Calculations on IrNi2Si6 (space group I4/mmm) with r2SCAN yield an average volume per atom of 14 A^3/atom.

Calculations on URuGa (space group P-62m) with PBEsol yield an average volume per atom of 17 A^3/atom.